Computed values

MnN2F2 (space group C2/m)
functional: r²SCAN+rVV10
highest phonon frequency: 2409 cm-1

Ba2GeP2 (space group P21/c)
functional: r²SCAN+rVV10
highest phonon frequency: 392 cm-1
highest longitudinal phonon frequency at gamma: 392 cm-1
mean phonon frequency: 155 cm-1
Debye temperature of the mean phonon frequency: 297 K
widest phonon gap: 78 cm-1
zero point energy: 28.8 meV/atom

cubic La4Ge3 (space group I-43d)
functional: r2SCAN meta-GGA
remark: may be too low, without LO-TO splitting
highest phonon frequency: 174 cm-1

monoclinic MnCr2Se4 (space group C2/m)
functional: r2SCAN meta-GGA
highest phonon frequency: 286 cm-1
highest longitudinal phonon frequency at gamma: 283 cm-1
mean phonon frequency: 168 cm-1
Debye temperature of the mean phonon frequency: 323 K
widest phonon gap: 9 cm-1
zero point energy: 31.3 meV/atom

monoclinic LaPN2 (space group C2/c)
functional: r2SCAN meta-GGA
highest phonon frequency: 1089 cm-1
highest longitudinal phonon frequency at gamma: 1089 cm-1
mean phonon frequency: 355 cm-1
Debye temperature of the mean phonon frequency: 682 K
widest phonon gap: 380 cm-1
zero point energy: 66.1 meV/atom

tetragonal Ag2GaAlO4 (space group I-4)
functional: r2SCAN meta-GGA
highest phonon frequency: 834 cm-1
highest longitudinal phonon frequency at gamma: 826 cm-1
mean phonon frequency: 334 cm-1
Debye temperature of the mean phonon frequency: 640 K
widest phonon gap: 181 cm-1
zero point energy: 62.1 meV/atom

monoclinic C4H6O7Sr (space group P21)
functional: r²SCAN+rVV10
highest phonon frequency: 3764 cm-1
highest longitudinal phonon frequency at gamma: 3764 cm-1
mean phonon frequency: 969 cm-1
Debye temperature of the mean phonon frequency: 1860 K
widest phonon gap: 1357 cm-1
zero point energy: 180.3 meV/atom

hexagonal La4VOSe6 (space group P63mc)
functional: r2SCAN meta-GGA
highest phonon frequency: 366 cm-1
highest longitudinal phonon frequency at gamma: 366 cm-1
mean phonon frequency: 145 cm-1
Debye temperature of the mean phonon frequency: 278 K
widest phonon gap: 113 cm-1
zero point energy: 26.9 meV/atom

orthorhombic Ga2SnO4 (space group Ama2)
functional: r2SCAN meta-GGA
highest phonon frequency: 826 cm-1
highest longitudinal phonon frequency at gamma: 826 cm-1
mean phonon frequency: 343 cm-1
Debye temperature of the mean phonon frequency: 658 K
widest phonon gap: 73 cm-1
zero point energy: 63.8 meV/atom

InP
functional: r²SCAN+rVV10
highest phonon frequency: 346 cm-1
highest longitudinal phonon frequency at gamma: 342 cm-1
mean phonon frequency: 208 cm-1
Debye temperature of the mean phonon frequency: 398 K
widest phonon gap: 121 cm-1
zero point energy: 38.6 meV/atom
experiment: zone-centre LO phonon 345 cm⁻¹ (bulk reference value), Debye temperature 321 K (zincblende, 300 K)

Pb2(CO3)F2 (space group Pbcn)
functional: r2SCAN meta-GGA
highest phonon frequency: 1472 cm-1
highest longitudinal phonon frequency at gamma: 1472 cm-1
mean phonon frequency: 365 cm-1
Debye temperature of the mean phonon frequency: 700 K
widest phonon gap: 354 cm-1
zero point energy: 67.8 meV/atom

monoclinic Y2Cu2O5 (space group C2/m)
functional: r2SCAN meta-GGA
highest phonon frequency: 695 cm-1
highest longitudinal phonon frequency at gamma: 695 cm-1
mean phonon frequency: 309 cm-1
Debye temperature of the mean phonon frequency: 594 K
widest phonon gap: 7 cm-1
zero point energy: 57.5 meV/atom

triclinic Au3ScO6 (space group P-1)
functional: r2SCAN meta-GGA
highest phonon frequency: 748 cm-1
highest longitudinal phonon frequency at gamma: 744 cm-1
mean phonon frequency: 357 cm-1
Debye temperature of the mean phonon frequency: 684 K
widest phonon gap: 148 cm-1
zero point energy: 66.3 meV/atom

rhombohedral BaZn2(AsO4)2 (space group R-3)
functional: r2SCAN meta-GGA
highest phonon frequency: 908 cm-1
highest longitudinal phonon frequency at gamma: 908 cm-1
mean phonon frequency: 359 cm-1
Debye temperature of the mean phonon frequency: 689 K
widest phonon gap: 254 cm-1
zero point energy: 66.8 meV/atom

trigonal LaCrIrO6 (space group P-31c)
functional: r²SCAN+U
highest phonon frequency: 712 cm-1
mean phonon frequency: 354 cm-1
Debye temperature of the mean phonon frequency: 679 K
widest phonon gap: 88 cm-1
zero point energy: 65.9 meV/atom
isochoric specific heat at 298 K: 0.358 J/(g K)

Rb4La3CeSe8 (space group R-3m)
functional: r²SCAN+rVV10
highest phonon frequency: 193 cm-1
highest longitudinal phonon frequency at gamma: 193 cm-1
mean phonon frequency: 107 cm-1
Debye temperature of the mean phonon frequency: 204 K
widest phonon gap: 0 cm-1
zero point energy: 19.8 meV/atom